Simulation summary

According to SevenNet-0 (machine-learned potential), ScHf2C3 (P-3m1) has an arithmetic mean of the Voigt and Reuss shear moduli of 135.7 GPa, a VRH Young's modulus of 341.1 GPa, an elastic stiffness coefficient c11 of 411.6 GPa, an elastic stiffness coefficient c12 of 140.8 GPa, an elastic stiffness coefficient c13 of 155.1 GPa and an elastic stiffness coefficient c33 of 383.6 GPa.

According to MACE-MPA-0 (machine-learned potential), C1 N3 Ta2 W2 (Fmm2) has an arithmetic mean of the Voigt and Reuss shear moduli of 132.4 GPa, a VRH Young's modulus of 351.9 GPa, a highest zone-center phonon frequency of the computed cell of 487.0 1/cm and a mixing energy relative to TaWN2 and TaWC2 in the Pmm2 structure of -15.90 meV per atom.

According to SevenNet-l3i5 (machine-learned potential), KRb2Ti3P3Br6 (P-62m) has an arithmetic mean of the Voigt and Reuss shear moduli of 9.71 GPa, a VRH Young's modulus of 26.72 GPa, a highest zone-center phonon frequency of the computed cell of 305.5 1/cm, a mixing energy relative to RbTiPBr2 and KTiPBr2 in the P-6m2 structure of 1.118 meV per atom and a Voigt-Reuss-Hill Poisson ratio ν_VRH of 0.376.

At the PET-MAD-S 1.6 (machine-learned potential) level, Ge1 Si3 W2 (Amm2) shows an arithmetic mean of the Voigt and Reuss shear moduli of 163.6 GPa and a VRH Young's modulus of 383.0 GPa.

According to PBEsol, As3 Ga4 Sb1 (P-43m) has an arithmetic mean of the Voigt and Reuss shear moduli of 38.49 GPa, a VRH Young's modulus of 96.12 GPa, a mixing energy relative to GaAs and GaSb in the F-43m structure of 25.11 meV per atom, a Voigt-Reuss-Hill Poisson ratio ν_VRH of 0.249, a HV (empirical estimate) of 5.811 GPa and a polycrystalline P-wave velocity of 4.624 km/s.

According to PBEsol, Al1 Ga1 In2 O6 (R3) has an arithmetic mean of the Voigt and Reuss shear moduli of 82.67 GPa, a VRH Young's modulus of 217.3 GPa, a highest zone-center phonon frequency of the computed cell of 645.6 1/cm, a mixing energy relative to InAlO3 and InGaO3 in the R32 structure of -1.161 meV per atom, a Voigt-Reuss-Hill Poisson ratio ν_VRH of 0.314 and a polycrystalline P-wave velocity of 6.883 km/s.

According to SevenNet-l3i5 (machine-learned potential), double perovskite LiLa2TaO6 has an arithmetic mean of the Voigt and Reuss shear moduli of 47.76 GPa and a VRH Young's modulus of 123.6 GPa.

At the PBE level, Hf3 S4 Si4 Zr1 (I4mm) (remark: doubtful) shows an arithmetic mean of the Voigt and Reuss shear moduli of 84.93 GPa, a VRH Young's modulus of 208.9 GPa, a Voigt-Reuss-Hill Poisson ratio ν_VRH of 0.230, a polycrystalline P-wave velocity of 5.834 km/s, an aggregate shear-wave velocity VS of 3.455 km/s and a θD from elastic constants of 444.3 K.

At the SevenNet-l3i5 (machine-learned potential) level, Ta2TiGe2Si4 (C222) shows an arithmetic mean of the Voigt and Reuss shear moduli of 73.73 GPa, a VRH Young's modulus of 189.3 GPa, a highest zone-center phonon frequency of the computed cell of 364.6 1/cm and a mixing energy relative to Ta3Ge2Si4 and Ti3Ge2Si4 in the C222 structure of -1.117 meV per atom.

When Te (P3121) is measured, the Young's modulus is 41 GPa. When Te (trigonal, P3121) is measured, the shear modulus is 16 GPa. At the SevenNet-l3i5 (machine-learned potential) level, Te (Pm-3m) shows an arithmetic mean of the Voigt and Reuss shear moduli of 7.10 GPa, a VRH Young's modulus of 20.28 GPa, an elastic stiffness coefficient c11 of 73.74 GPa, an elastic stiffness coefficient c12 of 32.81 GPa and an elastic stiffness coefficient c44 of 2.83 GPa.

According to SevenNet-l3i5 (machine-learned potential), Ge1 Pd2 Si1 (Pmn21) has an arithmetic mean of the Voigt and Reuss shear moduli of 29.81 GPa and a VRH Young's modulus of 83.35 GPa.

According to PET-MAD-S 1.6 (machine-learned potential), B2 Ru3 Th1 (P6/mmm) has an arithmetic mean of the Voigt and Reuss shear moduli of 114.7 GPa, a VRH Young's modulus of 293.9 GPa, an elastic stiffness coefficient c11 of 403.4 GPa, an elastic stiffness coefficient c12 of 196.4 GPa, an elastic stiffness coefficient c13 of 86.28 GPa and an elastic stiffness coefficient c33 of 468.8 GPa.